Computed values

Compound, Case, Theory, Remark, Spin-orbit-induced change in the band-filling energy E_v − E_F of the undoped host at equivalent rigid-band hole doping [eV]
Al-site-doped AlP (F-43m) with 7.6×10²⁰ Cd atoms per cm³ (3.12% of that sublattice), "periodic array of neutral dopants, at the undoped r2SCAN lattice", r2SCAN, not checked against measurements, 0.019